Compound; Symmetry; Case; Theory; Remark; Surface energy σ [J m-2]
(11-20)-oriented TiHf2NbC4 surface; R3m; 6.4 Å film; DFT-HSE06; doubtful: it includes the strain energy of another functional's geometry; 3.6
Ra2LuMoO6; Fm-3m; (110) surface, 11.8 Å film; DFT-PBEsol; -; 1.3
(001)-oriented La3Bi2Te surface; Immm; 13.8 Å film; optPBE-vdW; doubtful: it includes the strain energy of another functional's geometry; 1.1
(101)-oriented Sc3NiZn2 surface; P4/mmm; 12.3 Å film; HISS; doubtful: it includes the strain energy of another functional's geometry; 1.6
(001)-oriented TaPd2 surface; I4/mmm; 8.4 Å film; HSEsol; doubtful: it includes the strain energy of another functional's geometry; 2.5
(100)-oriented Cs2NbCl4I2 surface; I4/mmm; 7.7 Å film; r²SCAN+SOC; doubtful: it includes the strain energy of another functional's geometry; 0.1
(001)-oriented AuCu3Al2 surface; I41/amd; 23.0 Å film; DFT-PBEsol; -; 1.8
(001)-oriented BaTiO3 surface; C2/c; 5.9 Å film; DFT-PBEsol; -; 0.5
(110)-oriented MoCo2Al surface; Fm-3m; 6.2 Å film; EAM (force field); -; 1.6
(100)-oriented CaPd2Zn2 surface; I4/mmm; 8.2 Å film; r²SCAN+D3(BJ)-ATM; doubtful: it includes the strain energy of another functional's geometry; 1.3
(100)-oriented Ti2TaAl9 surface; C2/m; 6.8 Å film; DFT-HSE06; doubtful: it includes the strain energy of another functional's geometry; 1.7
(11-20)-oriented Ag4CuIn surface; P3m1; 8.8 Å film; vdW-DF2; doubtful: it includes the strain energy of another functional's geometry; 0.3
(100)-oriented orthorhombic SrCuO2 surface; -; 3.6 Å film; HISS; doubtful: it includes the strain energy of another functional's geometry; 0.8
(010)-oriented Ti2ZnGe3 surface; Amm2; 7.3 Å film; DFT-PBEsol; doubtful: the cells may differ in a second way, such as a distortion that only some of them made, so their differences needn't come from the stated change; 2.0
(11-20)-oriented MgHfAs2 surface; R-3m; 7.6 Å film; MS1; doubtful: it includes the strain energy of another functional's geometry; 1.0
(10-10)-oriented ScPdP surface; P-62m; 5.7 Å film; HISS; doubtful: it includes the strain energy of another functional's geometry; 1.8
(010)-oriented orthorhombic KCNS surface; -; 9.9 Å film; DFT-r2SCAN; -; 0.2
(110)-oriented La2AuGe surface; P4/mmm; 7.7 Å film; r²SCAN+SOC; doubtful: it includes the strain energy of another functional's geometry; 0.7
MgZnTe2; Pna21; (010) surface, 8.9 Å film; PBEsol+D3(BJ); -; 0.5
(001)-oriented UWC2 surface; Pnma; 5.5 Å film; SG4; doubtful: it includes the strain energy of another functional's geometry; 3.5
Ta2VFe; Fm-3m; (110) surface, 4.3 Å film; MS0; doubtful: it includes the strain energy of another functional's geometry; 2.7
(110)-oriented BaPtPdAl2 surface; Cmme; 8.9 Å film; DFT-r2SCAN; -; 0.9
IrBiP; P21/c; (010) surface, 9.4 Å film; DFT-r2SCAN; -; 1.1
PdAu8; I4/mmm; (110) surface, 18.2 Å film; PET-MAD-S 1.6 (machine-learned potential); -; 1.1
TaCu2Zn3; P4/mmm; (110) surface, 4.0 Å film; HSEsol+SOC; doubtful: it includes the strain energy of another functional's geometry; 1.7
MgBiS2Br; C2/m; (100) surface, 12.6 Å film; PET-OMat-S (machine-learned potential); -; 0.3
(001)-oriented Sc3Au2Ga4 surface; C2/m; 14.6 Å film; PET-MAD-S 1.6 (machine-learned potential); -; 1.3
(110)-oriented RuCoGaGe surface; F-43m; 8.3 Å film; AM05; doubtful: it includes the strain energy of another functional's geometry; 1.5
Cs4IrO4; C2/m; (010) surface, 13.3 Å film; DFT-r2SCAN; -; 0.5
(10-10)-oriented CaAg2In surface; P63/mmc; 12.3 Å film; r²SCAN+D4; -; 1.1
(10-10)-oriented VRu3 surface; P63/mmc; 14.0 Å film; DFT-HSE06; doubtful: it includes the strain energy of another functional's geometry; 2.5
Sn5Se4; P21/c; (010) surface, 5.7 Å film; DFT-PBEsol; -; 0.4